Calculated properties

HSE06 gives ordered Cs0.75K0.25S (Immm, no. 71) a calculated smallest direct gap of 2.57 eV and a calculated electronic band gap Eg with SOC included of 2.43 eV.